Computed values

Li2CaMgC4N2 (space group Cm) by DFT-r2SCAN → computed Eg 2.71 eV
hexagonal Th2OsSi3 (space group #191) by DFT-r2SCAN → computed Eg 0.00 eV
CsTlIn2Te4 (space group I422) by r²SCAN+rVV10 → crystal density 6.23 g/cc, formation energy ΔEcp relative to the most competing phases 12 meV atom⁻¹, E_coh per atom 2.97 eV atom⁻¹
orthorhombic RuVO4 (space group #65) by DFT-PBE → mean atomic volume 10.2 Å³ per atom
monoclinic Sr2ThHfO6 (space group #14) by DFT-r2SCAN → crystal density 7.41 g/cc, formation energy ΔEcp relative to the most competing phases 64 meV atom⁻¹, E_coh per atom 6.91 eV atom⁻¹
trigonal RbB2O3F (space group #147) by DFT-r2SCAN → computed Eg 5.49 eV
orthorhombic Gd2Fe2SiC (space group #71) by DFT-r2SCAN → net magnetization 0.00 Bohr magnetons per atom
tetragonal TiOF2 (space group #127) by r²SCAN+rVV10 → modulus of elasticity in shear 70 GPa, E-modulus 161 GPa
rhombohedral Ba2La2NiTe2O12 (space group #148) by r²SCAN+U → net magnetization 0.00 Bohr magnetons per atom
Hg5Al2I2Cl6 (space group P-1) by r²SCAN+D4 → heat of formation -1.02 eV atom⁻¹
monoclinic LiBaPb2MgF9 (space group #8) by DFT-HSE06 → net magnetization 0.00 Bohr magnetons per atom
beta-K2CO3 by r²SCAN0 → heat of formation -1.92 eV atom⁻¹; vs experimental value: K2CO3 (P21/c): formation enthalpy = -1151 kJ/mol (298 K)